First-principles data

## amorphous InGaZnO4, O atom (bonded to 3 In; 2.94 Å from the defect) at an O vacancy holding one H (charge +1; as H on metal; the missing O was bonded to 3 In and 1 Zn; nearest metals Zn at 1.8 Å, In at 2.1 Å, In at 2.4 Å, In at 2.5 Å and Ga at 3.6 Å)
r²SCAN results
remark: not checked against measurements; a learned potential made the glass; without the cell's charged background, about 0.2 eV higher per unit of positive charge; with the core hole its sign may differ
initial-state oxygen 1s core-electron binding energy minus its mean value in the film without defects: -0.56 eV
initial-state O 1s core-level binding energy shift relative to the same atom in the defect-free structure: 0.15 eV